Relaxed structures from a DFT study of O3 adsorbed on Rh(211) precovered with 1.7 hfac per nm²

They can include metastable forms and reference structures, such as a clean host or a free molecule. Learned potentials proposed many of the starting structures, and made any amorphous part.

A slab (C15F18H3O9Rh120), relaxed in rev-vdW-DF2 with the first 60 atoms held:
165
Lattice="13.4753 0 0 -2.6951 13.2031 0 0 0 30" pbc="T T F"
Rh 6.738 0 6
Rh -0.27 1.32 6
Rh 6.199 2.641 6
Rh -0.808 3.961 6
Rh 5.66 5.281 6
Rh -1.347 6.601 6
Rh 5.121 7.922 6
Rh -1.887 9.242 6
Rh 4.582 10.562 6
Rh -2.426 11.883 6
Rh 2.156 0.44 6.778
Rh 8.624 1.76 6.778
Rh 1.617 3.081 6.778
Rh 8.085 4.401 6.778
Rh 1.078 5.721 6.778
Rh 7.546 7.042 6.778
Rh 0.539 8.362 6.778
Rh 7.007 9.682 6.778
Rh 0 11.002 6.778
Rh 6.468 12.323 6.778
Rh 11.05 0.88 7.556
Rh 4.043 2.2 7.556
Rh 10.511 3.521 7.556
Rh 3.504 4.841 7.556
Rh 9.972 6.161 7.556
Rh 2.965 7.482 7.556
Rh 9.433 8.802 7.556
Rh 2.426 10.122 7.556
Rh 8.894 11.443 7.556
Rh 1.887 12.763 7.556
Rh 0 0 8.334
Rh 6.468 1.32 8.334
Rh -0.539 2.641 8.334
Rh 5.929 3.961 8.334
Rh -1.078 5.281 8.334
Rh 5.39 6.601 8.334
Rh -1.617 7.922 8.334
Rh 4.851 9.242 8.334
Rh -2.156 10.562 8.334
Rh 4.312 11.883 8.334
Rh 8.894 0.44 9.112
Rh 1.887 1.76 9.112
Rh 8.355 3.081 9.112
Rh 1.347 4.401 9.112
Rh 7.816 5.721 9.112
Rh 0.808 7.042 9.112
Rh 7.277 8.362 9.112
Rh 0.27 9.682 9.112
Rh 6.738 11.002 9.112
Rh -0.269 12.323 9.112
Rh 4.312 0.88 9.89
Rh 10.78 2.2 9.89
Rh 3.773 3.521 9.89
Rh 10.241 4.841 9.89
Rh 3.234 6.161 9.89
Rh 9.702 7.482 9.89
Rh 2.695 8.802 9.89
Rh 9.163 10.122 9.89
Rh 2.156 11.443 9.89
Rh 8.624 12.763 9.89
Rh 6.179 2.639 10.649
Rh 5.104 7.919 10.647
Rh 11.563 9.235 10.646
Rh 11.029 11.883 10.645
Rh 13.185 1.321 10.654
Rh 12.638 3.956 10.663
Rh 5.641 5.274 10.653
Rh 12.107 6.593 10.653
Rh 4.564 10.56 10.653
Rh 4.017 13.199 10.653
Rh 2.138 0.435 11.387
Rh 8.597 1.757 11.401
Rh 1.59 3.082 11.398
Rh 8.062 4.401 11.424
Rh 1.053 5.717 11.393
Rh 7.52 7.032 11.415
Rh 0.51 8.356 11.4
Rh 6.994 9.676 11.387
Rh -0.03 10.993 11.4
Rh 6.444 12.322 11.395
Rh 11.053 0.883 12.219
Rh 4.043 2.199 12.184
Rh 3.504 4.867 12.212
Rh 9.969 6.145 12.197
Rh 2.965 7.49 12.179
Rh 9.439 8.805 12.22
Rh 2.43 10.116 12.206
Rh 8.896 11.444 12.178
Rh 1.888 12.731 12.215
Rh 10.514 3.505 12.251
Rh 0.016 0.012 13.005
Rh 6.452 1.314 13.024
Rh -0.526 2.646 13.033
Rh 5.929 3.962 13.021
Rh -1.069 5.275 13.032
Rh 5.385 6.612 13.006
Rh -1.607 7.921 13.014
Rh 4.867 9.242 13.011
Rh 11.313 10.57 13.005
Rh 4.322 11.875 13.029
Rh 8.848 0.434 13.691
Rh 1.876 1.762 13.688
Rh 8.322 3.041 13.688
Rh 1.359 4.411 13.703
Rh 7.788 5.736 13.745
Rh 0.779 7.024 13.684
Rh 7.289 8.39 13.688
Rh 0.229 9.692 13.689
Rh 6.708 10.993 13.679
Rh -0.284 12.328 13.691
Rh 4.254 0.887 14.419
Rh 3.736 3.491 14.422
Rh 9.713 7.483 14.443
Rh 10.737 2.167 14.478
Rh 10.177 4.821 14.517
Rh 3.202 6.162 14.49
Rh 2.64 8.777 14.459
Rh 9.124 10.135 14.467
Rh 2.126 11.446 14.464
Rh 8.592 12.737 14.463
O 7.281 5.582 15.805
O 3.611 6.882 16.321
C 3.41 8.196 16.339
O 9.64 10.8 16.283
C 9.448 12.111 16.313
O 9.888 7.115 16.392
F -1.653 12.367 16.397
C 7.976 4.816 16.514
C 10.301 5.862 16.451
F 5.779 8.443 16.494
C 2.026 8.68 16.516
O 1.909 11.105 16.51
C 8.076 12.617 16.516
F -0.147 0.99 16.603
O 10.629 1.824 16.559
C 9.412 4.709 16.552
F -0.897 6.573 16.567
F 4.601 10.277 16.652
H 1.345 7.864 16.786
H 7.392 11.815 16.822
C 4.609 8.952 16.935
C 10.662 12.867 16.879
F 12.182 4.468 17.021
C 1.579 9.978 16.959
C 10.444 0.705 17.085
F 7.426 2.568 17.051
H 9.808 3.851 17.101
C 11.681 5.722 17.119
F 5.861 4.066 17.344
C 7.179 3.854 17.431
F -0.704 9.615 17.45
C 0.466 9.979 18.037
F 10.69 12.733 18.224
F 8.501 0.156 18.325
F 4.592 8.829 18.284
F 11.589 6.025 18.433
C 9.744 0.682 18.464
F 0.314 11.186 18.587
F 7.556 3.986 18.718
F 9.636 1.91 18.989
F 0.737 9.084 19.012
F 7.735 13.107 19.325
O -2.139 10.798 20.726
O 9.592 9.981 21.776
O 10.727 10.569 21.83

A slab (C15F18H3O6Rh120), relaxed in rev-vdW-DF2 with the first 60 atoms held:
162
Lattice="13.4753 0 0 -2.6951 13.2031 0 0 0 27.5" pbc="T T F"
Rh 6.738 0 6
Rh -0.27 1.32 6
Rh 6.199 2.641 6
Rh -0.808 3.961 6
Rh 5.66 5.281 6
Rh -1.347 6.601 6
Rh 5.121 7.922 6
Rh -1.887 9.242 6
Rh 4.582 10.562 6
Rh -2.426 11.883 6
Rh 2.156 0.44 6.778
Rh 8.624 1.76 6.778
Rh 1.617 3.081 6.778
Rh 8.085 4.401 6.778
Rh 1.078 5.721 6.778
Rh 7.546 7.042 6.778
Rh 0.539 8.362 6.778
Rh 7.007 9.682 6.778
Rh 0 11.002 6.778
Rh 6.468 12.323 6.778
Rh 11.05 0.88 7.556
Rh 4.043 2.2 7.556
Rh 10.511 3.521 7.556
Rh 3.504 4.841 7.556
Rh 9.972 6.161 7.556
Rh 2.965 7.482 7.556
Rh 9.433 8.802 7.556
Rh 2.426 10.122 7.556
Rh 8.894 11.443 7.556
Rh 1.887 12.763 7.556
Rh 0 0 8.334
Rh 6.468 1.32 8.334
Rh -0.539 2.641 8.334
Rh 5.929 3.961 8.334
Rh -1.078 5.281 8.334
Rh 5.39 6.601 8.334
Rh -1.617 7.922 8.334
Rh 4.851 9.242 8.334
Rh -2.156 10.562 8.334
Rh 4.312 11.883 8.334
Rh 8.894 0.44 9.112
Rh 1.887 1.76 9.112
Rh 8.355 3.081 9.112
Rh 1.347 4.401 9.112
Rh 7.816 5.721 9.112
Rh 0.808 7.042 9.112
Rh 7.277 8.362 9.112
Rh 0.27 9.682 9.112
Rh 6.738 11.002 9.112
Rh -0.269 12.323 9.112
Rh 4.312 0.88 9.89
Rh 10.78 2.2 9.89
Rh 3.773 3.521 9.89
Rh 10.241 4.841 9.89
Rh 3.234 6.161 9.89
Rh 9.702 7.482 9.89
Rh 2.695 8.802 9.89
Rh 9.163 10.122 9.89
Rh 2.156 11.443 9.89
Rh 8.624 12.763 9.89
Rh 13.187 1.319 10.649
Rh 12.111 6.598 10.646
Rh 5.095 7.915 10.646
Rh 4.561 10.562 10.646
Rh 6.717 0.001 10.654
Rh 6.17 2.635 10.663
Rh 12.648 3.954 10.654
Rh 5.639 5.273 10.653
Rh 11.571 9.24 10.652
Rh 11.024 11.879 10.653
Rh 2.129 0.437 11.401
Rh 8.597 1.762 11.398
Rh 1.594 3.081 11.424
Rh 8.06 4.397 11.392
Rh 1.052 5.712 11.415
Rh 7.517 7.036 11.401
Rh 0.526 8.355 11.387
Rh 6.977 9.672 11.4
Rh -0.024 11.001 11.395
Rh 6.45 12.317 11.387
Rh 11.05 0.879 12.183
Rh 10.511 3.547 12.212
Rh 3.502 4.826 12.196
Rh 9.973 6.17 12.178
Rh 2.972 7.484 12.22
Rh 9.438 8.796 12.206
Rh 2.429 10.124 12.177
Rh 8.895 11.411 12.214
Rh 1.89 12.767 12.218
Rh 4.046 2.185 12.252
Rh 6.48 1.326 13.033
Rh -0.539 2.641 13.022
Rh 5.938 3.955 13.031
Rh 12.393 5.291 13.005
Rh 5.401 6.601 13.014
Rh -1.601 7.921 13.011
Rh 4.846 9.25 13.005
Rh -2.146 10.554 13.028
Rh 4.327 11.894 13.007
Rh 10.763 13.196 13.023
Rh 8.882 0.44 13.688
Rh 1.853 1.72 13.688
Rh 8.366 3.091 13.703
Rh 1.32 4.415 13.746
Rh 7.786 5.703 13.683
Rh 0.823 7.068 13.689
Rh 7.237 8.372 13.689
Rh 0.238 9.67 13.679
Rh 6.724 11.008 13.691
Rh -0.316 12.317 13.69
Rh 10.741 2.169 14.421
Rh 3.243 6.163 14.443
Rh 8.565 12.77 14.418
Rh 4.265 0.847 14.479
Rh 3.707 3.502 14.518
Rh 10.209 4.839 14.489
Rh 9.648 7.456 14.458
Rh 2.656 8.814 14.465
Rh 9.136 10.126 14.465
Rh 2.12 11.415 14.462
O 0.809 4.262 15.802
O 10.621 5.56 16.321
C 10.42 6.874 16.335
O 3.16 9.481 16.286
C 2.96 10.792 16.313
C 3.856 4.527 16.442
O 3.464 5.787 16.389
F 5.33 11.07 16.416
C 2.942 3.389 16.544
C 1.507 3.54 16.549
F -0.686 7.121 16.501
C 9.036 7.355 16.516
O 8.914 9.782 16.51
C 1.581 11.286 16.509
O 4.117 0.493 16.555
F 6.143 5.202 16.578
F 11.612 8.956 16.647
F 4.123 12.881 16.642
H 8.358 6.537 16.787
H 0.903 10.474 16.806
C 11.617 7.632 16.933
C 4.162 11.552 16.895
F 5.711 3.1 17.014
C 8.583 8.651 16.953
H 3.323 2.53 17.104
C 5.229 4.36 17.116
C 1.227 12.571 17.068
F 0.816 1.368 17.191
F 6.296 8.271 17.423
C 0.712 2.677 17.559
F -0.585 3.003 17.577
C 7.458 8.647 18.017
F 4.183 11.397 18.241
F -0.778 12.048 18.218
F 11.595 7.513 18.285
F 5.134 4.655 18.434
C 0.472 12.537 18.417
F 7.288 9.856 18.562
F 1.208 2.801 18.807
F 3.072 0.551 18.967
F 7.724 7.761 19.003
F 1.101 11.72 19.288
